First-principles data

Compound	Symmetry	System	Functional	Result
Cs3AlO3	P21/c	-	HSE06@PBE	computed max. energy gap near E_F 4.179 eV; computed gap between the highest occupied and lowest unoccupied levels 4.179 eV
C₃Mo₂W	P6̄m2, #187	v_Mo (q = 0) center, supercell of 24 atoms	LDA	DOS near E_F (about ±0.4 eV) 0.286 states/eV per atom
C₃GeSi₃Sn	Pm, #6	-	r2SCAN	DOS near E_F (about ±0.4 eV) 0.066 states/eV per atom
HfTaC2	R-3m	W substituting for Ta, 14.3% W	rev-vdW-DF2	DOS near E_F (about ±0.4 eV) 0.277 states/eV per atom